[DFT (r2SCAN)] Li2Pt3Cu2 (Ibam), (130) surface: work function = 4.09 eV
[r2SCAN+rVV10] GaVO3(OH)2 (P-1): net magnetic moment = 0.00 μB per atom